According to MS1, a (110)-oriented surface of MgSrBaAs2 (Cmc21, no. 36) (13.1 Å slab) has a conduction band minimum below the vacuum level of 1.63 eV.
At the DFT-PBEsol level, a (100)-oriented surface of HfSi2C3 (Imm2, no. 44) (9.6 Å slab) shows a conduction band minimum below the vacuum level of 3.47 eV.
According to WC, a (110)-oriented surface of PdRb2Cl3I (Amm2, no. 38) (8.2 Å slab) has a conduction band minimum below the vacuum level of 3.87 eV.
At the DFT (r2SCAN) level, a (100)-oriented surface of Ba2CdAsBi (Cmc21, no. 36) (9.4 Å slab) shows a conduction band minimum below the vacuum level of 2.66 eV.
According to BLYP, the (10-10) surface of MgSc2SnO6 (P-3m1) (11.6 Å film) has a conduction band minimum below the vacuum level of 3.58 eV.
According to r²SCAN+rVV10, a (010)-oriented surface of Cr2Ag2SiS6 (C2/m, no. 12) (15.4 Å slab) (remark: not the ground state) has a conduction band minimum below the vacuum level of 4.56 eV.
At the hybrid DFT (HSE06) level, a (001)-oriented surface of VPbO3Cl (Pnma, no. 62) (10.7 Å slab) shows a conduction band minimum below the vacuum level of 4.90 eV.
According to hybrid DFT (HSE06), a (001)-oriented surface of SbP5 (P21/m, no. 11) (10.8 Å slab) has a conduction band minimum below the vacuum level of 4.52 eV.
According to DFT (r2SCAN), a (100)-oriented surface of orthorhombic SnZnN2 (Pna21, no. 33) (8.8 Å slab) has a conduction band minimum below the vacuum level of 4.85 eV.
According to DFT (LDA), a (010)-oriented surface of MgTe (Pmmn, no. 59) (21.0 Å slab) has a conduction band minimum below the vacuum level of 3.67 eV.
At the DFT-PBEsol level, a (0001)-oriented surface of CoSr3C3N3 (P63/m, no. 176) (5.3 Å slab) shows a conduction band minimum below the vacuum level of 1.91 eV.
According to mBEEF, the (010) surface of Ir2S3 (Pbcn) (12.0 Å film) has a conduction band minimum below the vacuum level of 5.47 eV.
According to DFT-PBEsol, a (100)-oriented surface of K4H3F (I4/mmm, no. 139) (8.2 Å slab) has a conduction band minimum below the vacuum level of 0.72 eV.
At the HSE06+D3 level, a sheet of AsSe2 (C2/m) (5 layers) shows a conduction band minimum below the vacuum level of 4.15 eV.
According to DFT-PBEsol, a (11-20)-oriented surface of Ca2AsI (R-3m, no. 166) (6.5 Å slab) has a conduction band minimum below the vacuum level of 2.86 eV.
According to vdW-DF-cx, a (10-10)-oriented surface of Pb6STe5 (P-3m1, no. 164) (7.8 Å slab) has a conduction band minimum below the vacuum level of 4.27 eV.
At the TPSS level, a (010)-oriented surface of SrCO3 (P21/m, no. 11) (7.6 Å slab) shows a conduction band minimum below the vacuum level of 1.68 eV.
At the r²SCAN+D3(BJ)-ATM level, a two-dimensional structure of HfCu2Se3 (P21/m, no. 11) (2 layers thick) shows a conduction band minimum below the vacuum level of 4.34 eV.
According to DFT (r2SCAN), a neutral Ga monovacancy (VGa) in a sheet of GaRhSe3 (20 atoms per supercell) has a conduction band minimum below the vacuum level of 5.68 eV.
According to DFT (r2SCAN), the (11-20) surface of Hg2Zn3SeTe4 (R3m) (4.4 Å film) has a conduction band minimum below the vacuum level of 3.49 eV.
According to WC, a (100)-oriented surface of Hg3SnSe4 (I-42m, no. 121) (15.7 Å slab) has a conduction band minimum below the vacuum level of 4.27 eV.
At the DFT-PBEsol level, a (100)-oriented surface of CrRb2Cl4 (I4/mmm, no. 139) (5.0 Å slab) shows a conduction band minimum below the vacuum level of 3.63 eV.
At the r²SCAN+D3(BJ) level, a two-dimensional structure of SnZrS2Se2 (Pmn21, no. 31) (1L) shows a conduction band minimum below the vacuum level of 6.04 eV.
According to DFT (r2SCAN), a (11-20)-oriented surface of ordered Cs0.5Rb0.5ZnP (P-3m1, no. 164) (4.1 Å slab) has a conduction band minimum below the vacuum level of 1.26 eV.
At the DFT-PBEsol level, the (100) surface of In4AlP4Sb (Imm2) (8.4 Å film) shows a conduction band minimum below the vacuum level of 4.05 eV.
At the HSE12s level, a (010)-oriented surface of wurtzite-derived BeSiN2 (11.5 Å slab) shows a conduction band minimum below the vacuum level of 2.38 eV.
According to hybrid DFT (HSE06), a (100)-oriented surface of BiAgRb2Cl6 (I4/m, no. 87) (7.3 Å slab) has a conduction band minimum below the vacuum level of 3.14 eV.
At the MS1 level, a (010)-oriented surface of Pb2MgS3 (Immm, no. 71) (11.5 Å slab) shows a conduction band minimum below the vacuum level of 3.02 eV.
According to rVV10, a two-dimensional structure of Sn4HfS9Se (Cm, no. 8) (2 layers thick) has a conduction band minimum below the vacuum level of 5.87 eV.
At the DFT-PBEsol level, the (11-20) surface of SrMg2F6 (P-31m) (7.9 Å film) shows a conduction band minimum below the vacuum level of 2.25 eV.
According to r²SCAN+rVV10, the (010) surface of Pb2Sn2SeTe3 (C2/m) (11.1 Å film) has a conduction band minimum below the vacuum level of 4.28 eV.
At the DFT (r2SCAN) level, a (001)-oriented surface of TiTa2O6 (P42/mnm, no. 136) (8.9 Å slab) shows a conduction band minimum below the vacuum level of 3.58 eV.